{"formula": "TiAs2S6", "sg": "R3", "case": "+1.5% biaxial strain in the (0001) plane", "xc": "LDA", "energy relative to the unstrained structure [meV/atom]": 2.390, "⟨σ∥⟩ (tension positive) [GPa]": 1.130}
{"formula": "rhombohedral SrCaPBr", "sg": "No. 160", "xc": "PET-MAD-S 1.6+D3(BJ) (machine-learned potential)", "lowest zone-center optical phonon frequency (negative if imaginary) [cm-1]": 76.40, "mean κ_lat (T = 300 K) [W/(m K)]": 1.931, "phonon thermal conductivity perpendicular to the c-axis at 300 K [W/(m K)]": 2.207, "lattice thermal conductivity in the c direction at 300 K [W/(m K)]": 1.379, "average κL at 300 K (isotopically pure) [W/(m K)]": 1.944}
{"formula": "tetragonal LiTaN₂", "sg": "No. 122", "xc": "GGA-PBEsol", "effective mass of electrons [mₑ]": 0.49}
{"formula": "TaPt2S3Se3", "sg": "P3m1", "case": "-2.4% uniaxial strain along [1-100]", "xc": "HSE12s", "average DOS within approximately ±0.2 eV of the Fermi level [states/eV per atom]": 0.189}
{"formula": "Ti4S2Se5Te", "sg": "P3m1", "xc": "PET-OMAD-S (machine-learned potential)", "remark": "doubtful: it includes the strain energy of another functional's geometry", "ΔEf [eV per atom]": -1.1}
{"formula": "ScHfO", "sg": "P4/nmm", "xc": "optB86b-vdW", "average volume per atom [Å³/atom]": 15}
{"formula": "K2Ca2PAs", "sg": "P4mm", "xc": "GGA-PBEsol", "remark": "without LO-TO splitting", "highest phonon wavenumber at q = 0 (without LO–TO splitting) [cm-1]": 244}
{"formula": "orthorhombic MgAlAsO", "sg": "No. 29", "xc": "r2SCAN+D3(BJ)", "direction-averaged optical dielectric constant": 6.342, "polarization-averaged long-wavelength refractive index": 2.518}